First-principles data

compound, system, functional, remark, result
gaseous ReBr4⁻, "quintet, anion of: rhenium tetrabromide", ωB97X-D3(BJ), -, Hirshfeld partial charge on rhenium 0.24 e; charge on each bromine atom by Hirshfeld partitioning -0.31 e; Hirshfeld spin density on Re 3.36; Hirshfeld atomic spin population of each Br 0.16
gaseous ReO2F3, name: trifluorodioxorhenium, ωB97X-D3(BJ), -, Hirshfeld partial charge on rhenium 0.99 e; charge on each oxygen atom by Hirshfeld partitioning -0.21 e; lowest F Hirshfeld atomic charge -0.20 e; maximum F partial atomic charge (Hirshfeld) -0.19 e
gaseous ReO2(OMe)⁺, "doublet, cation of: methoxodioxorhenium", ωB97X-D3(BJ), -, Hirshfeld partial charge on rhenium 1.12 e; stockholder (Hirshfeld) charge on each O atom attached solely to the central Re -0.15 e; q_Hirshfeld(OMe) 0.19 e; Hirshfeld spin density on Re 0.91; Hirshfeld spin population ρ_spin of each single-atom O substituent on the central Re 0.04; Hirshfeld spin population on the methoxy ligand 0.02
gaseous ReO2(OH)⁻, "doublet, anion of: hydroxodioxorhenium", ωB97X-D3(BJ), -, Hirshfeld partial charge on rhenium 0.19 e; stockholder (Hirshfeld) charge on each O atom attached solely to the central Re -0.46 e; Hirshfeld charge of the hydroxo ligand -0.28 e; Hirshfeld spin density on Re 0.84; Hirshfeld spin population ρ_spin of each single-atom O substituent on the central Re 0.04; Hirshfeld spin population on the hydroxo ligand 0.08
gaseous ReO2(NMe2), name: (dimethylamido)dioxorhenium, ωB97X-D3(BJ), -, Hirshfeld partial charge on rhenium 0.53 e; charge on each oxygen atom by Hirshfeld partitioning -0.32 e; Hirshfeld charge on the NMe2 ligand 0.11 e
gaseous ReMe, name: methylrhenium, ωB97X-D3(BJ), -, Hirshfeld partial charge on rhenium 0.10 e; Hirshfeld fragment charge of the CH3 ligand -0.10 e; Hirshfeld spin density on Re 3.90; spin population on the CH₃ ligand from Hirshfeld analysis 0.10
gaseous ReCl⁻, "sextet, anion of: rhenium monochloride", ωB97X-D3(BJ), -, Hirshfeld partial charge on rhenium -0.53 e; Hirshfeld partial charge on chlorine -0.47 e; Hirshfeld spin density on Re 4.82; Hirshfeld spin density on Cl 0.18
gaseous Re(NMe2)⁺, "sextet, cation of: (dimethylamido)rhenium", ωB97X-D3(BJ), a ground state's spin is unsure, Hirshfeld partial charge on rhenium 0.80 e; Hirshfeld charge on the NMe2 ligand 0.20 e; Hirshfeld spin density on Re 4.56; integrated spin density on the dimethylamido moiety (Hirshfeld partitioning) 0.44
gaseous ReO3H⁻, "doublet, anion of: hydridotrioxorhenium", ωB97X-D3(BJ), -, Hirshfeld partial charge on rhenium 0.46 e; lowest O Hirshfeld atomic charge -0.48 e; maximum O partial atomic charge (Hirshfeld) -0.45 e; Hirshfeld partial charge on hydrogen -0.09 e; Hirshfeld spin density on Re 0.58; lowest Hirshfeld spin population on a single O atom 0.04
gaseous ReO2(NMe2)⁺, "doublet, cation of: (dimethylamido)dioxorhenium", ωB97X-D3(BJ), -, Hirshfeld partial charge on rhenium 0.98 e; charge on each oxygen atom by Hirshfeld partitioning -0.20 e; Hirshfeld charge on the NMe2 ligand 0.41 e; Hirshfeld spin density on Re 0.96; Hirshfeld atomic spin population of each O 0.03; integrated spin density on the dimethylamido moiety (Hirshfeld partitioning) -0.02
gaseous ReO2Br⁻, "doublet, anion of: bromodioxorhenium", ωB97X-D3(BJ), -, Hirshfeld partial charge on rhenium 0.17 e; charge on each oxygen atom by Hirshfeld partitioning -0.42 e; Hirshfeld partial charge on bromine -0.32 e; Hirshfeld spin density on Re 0.82; Hirshfeld atomic spin population of each O 0.04; Hirshfeld spin density on Br 0.10
gaseous ReO3(OH), name: hydroxotrioxorhenium, ωB97X-D3(BJ), -, Hirshfeld partial charge on rhenium 0.94 e; stockholder (Hirshfeld) charge on each O atom attached solely to the central Re -0.29 e; Hirshfeld charge of the hydroxo ligand -0.07 e
gaseous ReOF3⁺, "doublet, cation of: trifluorooxorhenium", ωB97X-D3(BJ), -, Hirshfeld partial charge on rhenium 1.24 e; Hirshfeld partial charge on oxygen -0.07 e; lowest F Hirshfeld atomic charge -0.06 e; maximum F partial atomic charge (Hirshfeld) -0.05 e; Hirshfeld spin density on Re 0.74; Hirshfeld spin density on O 0.00
gaseous ReOF4⁻, "singlet, anion of: tetrafluorooxorhenium", ωB97X-D3(BJ), -, Hirshfeld partial charge on rhenium 0.58 e; Hirshfeld partial charge on oxygen -0.32 e; charge on each fluorine atom by Hirshfeld partitioning -0.32 e
gaseous ReMe4⁺, "triplet, cation of: tetramethylrhenium", ωB97X-D3(BJ), -, Hirshfeld partial charge on rhenium 0.69 e; q_Hirshfeld per Me ligand 0.08 e; Hirshfeld spin density on Re 1.69; Hirshfeld spin population of each methyl group bound to the central atom 0.08
gaseous ReCl, name: rhenium monochloride, ωB97X-D3(BJ), a ground state's spin is unsure, Hirshfeld partial charge on rhenium 0.15 e; Hirshfeld partial charge on chlorine -0.15 e; Hirshfeld spin density on Re 3.81; Hirshfeld spin density on Cl 0.19
gaseous ReO3H, name: hydridotrioxorhenium, ωB97X-D3(BJ), -, Hirshfeld partial charge on rhenium 0.84 e; charge on each oxygen atom by Hirshfeld partitioning -0.28 e; Hirshfeld partial charge on hydrogen -0.01 e
gaseous ReOF2⁺, "triplet, cation of: difluorooxorhenium", ωB97X-D3(BJ), a ground state's spin is unsure, Hirshfeld partial charge on rhenium 1.23 e; Hirshfeld partial charge on oxygen -0.07 e; charge on each fluorine atom by Hirshfeld partitioning -0.08 e; Hirshfeld spin density on Re 1.85; Hirshfeld spin density on O -0.08; Hirshfeld atomic spin population of each F 0.12
gaseous ReO(OH)⁻, "doublet, anion of: hydroxooxorhenium", ωB97X-D3(BJ), -, Hirshfeld partial charge on rhenium -0.29 e; net Hirshfeld charge on the single-atom oxygen ligand of the central rhenium -0.44 e; Hirshfeld charge of the hydroxo ligand -0.27 e; Hirshfeld spin density on Re 1.03; Hirshfeld spin population on the terminal O atom bonded to the central Re -0.03; Hirshfeld spin population on the hydroxo ligand 0.00
gaseous ReF5⁻, "quartet, anion of: rhenium pentafluoride", ωB97X-D3(BJ), -, Hirshfeld partial charge on rhenium 0.54 e; lowest F Hirshfeld atomic charge -0.34 e; maximum F partial atomic charge (Hirshfeld) -0.29 e; Hirshfeld spin density on Re 2.43; lowest Hirshfeld spin population on a single F atom 0.07; highest Hirshfeld spin population among the fluorine atoms 0.13
gaseous ReO2F⁺, "doublet, cation of: fluorodioxorhenium", ωB97X-D3(BJ), -, Hirshfeld partial charge on rhenium 1.25 e; charge on each oxygen atom by Hirshfeld partitioning -0.09 e; Hirshfeld partial charge on fluorine -0.07 e; Hirshfeld spin density on Re 0.93; Hirshfeld atomic spin population of each O 0.02; Hirshfeld spin density on F 0.03
gaseous ReF4, name: rhenium tetrafluoride, ωB97X-D3(BJ), -, Hirshfeld partial charge on rhenium 0.82 e; charge on each fluorine atom by Hirshfeld partitioning -0.20 e; Hirshfeld spin density on Re 2.58; Hirshfeld atomic spin population of each F 0.10
gaseous ReO2F2⁻, "singlet, anion of: difluorodioxorhenium", ωB97X-D3(BJ), -, Hirshfeld partial charge on rhenium 0.44 e; charge on each oxygen atom by Hirshfeld partitioning -0.39 e; charge on each fluorine atom by Hirshfeld partitioning -0.33 e
gaseous Re(NH2), name: amidorhenium, ωB97X-D3(BJ), -, Hirshfeld partial charge on rhenium 0.09 e; Hirshfeld charge on the NH2 ligand -0.09 e; Hirshfeld spin density on Re 3.82; Hirshfeld-integrated spin density on the amide (NH2) ligand 0.18